According to DFT-HSE06, RuHBrCl6 (C2) has a calculated minimum direct energy gap of 1.62 eV.

According to DFT-r2SCAN, BaRhAl6 (P4/mmm) has a V/N of 20.5 Å³ per atom.